First-principles data

Ge7 Si5 Sn2 (Imm2) (Imm2 order with 48% unlike pairs) was studied in DFT-LDA (remark: doubtful: it includes the strain energy of another functional's geometry), where its total energy with respect to the Imm2 configuration with 29% unlike-atom pairs equals -5.777 meV atom⁻¹.